DFT results

With r2SCAN, we obtain for I3 O9 Sm1 [P21/c, monoclinic] a second-order elastic constant C46 of -0.2 GPa.
Calculations on Hf1 Pd2 Sn2 Ti1 [Pm, monoclinic] with r2SCAN yield a ∂Eg/∂p of 5.7 meV/GPa, a calculated band gap volume deformation potential of -0.75 eV, a calculated hydrostatic deformation potential of the lowest direct gap (dE/d ln V) of -0.70 eV and a hydrostatic bulk modulus of 133 GPa.
Calculations on Sc2 Sn3 Zn6 [P-62m, hexagonal] with r2SCAN yield a Bader partial charge averaged over Sc sites of 1.48 e, a Bader partial charge averaged over Zn sites of -0.03 e and a Bader partial charge averaged over Sn sites of -0.92 e.
With r2SCAN, we obtain for Ga1 Pd4 Sb3 Sr2 [P-4m2, tetragonal] a spectral reflectance R(λ) at 450 nm of 28 %, a spectral reflectance R(λ) at 550 nm of 59 %, a spectral reflectance R(λ) at 633 nm of 58 % and a spectral reflectance R(λ) at 650 nm of 60 %.